Simulation summary

Q: What does r2SCAN+rVV10 give for one HF molecule in amorphous GeS2 (at one cell's bottleneck, centred 3.3 Å from the nearest atom of the undisturbed glass, closest contact H to S 2.70 Å, at the transition state) (remark: a learned potential made the glass)?
A: The Bader charge q_mol of the molecule is -0.04 e, the intramolecular bond distance is 0.936 Å, the maximum atomic displacement of the glass is 0.08 Å and the energy cost of deforming the glass is 0.01 eV.

Task: estimate the r2SCAN+rVV10 result for one NH3 molecule in As₂Se₃ in the amorphous state (solute at rest in its lowest-energy site in one amorphous cell, centred 2.97 Å from the nearest atom of the solute-free host, minimum solute–host separation r(N–As) = 2.64 Å) (remark: a learned potential made the glass).
Answer: Bader charge q_mol of the molecule 0.06 e, r_max (longest bond in the molecule) 1.022 Å, maximum atomic displacement of the glass 0.30 Å and energy cost of deforming the glass 0.12 eV

Q: What does r2SCAN+rVV10 give for one NH3 molecule in amorphous TiSi2O6 (at one cell's bottleneck, in a ring of 1 Ti, 7 Si and 8 O atoms, centred 1.71 Å from the nearest atom of the undisturbed glass, closest contact H to O 1.98 Å, at the transition state) (remark: a learned potential made the glass; a lower path may be missing)?
A: The Bader charge q_mol of the molecule is 0.03 e, the r_max (longest bond in the molecule) is 1.020 Å, the maximum atomic displacement of the glass is 1.14 Å and the energy cost of deforming the glass is 0.64 eV.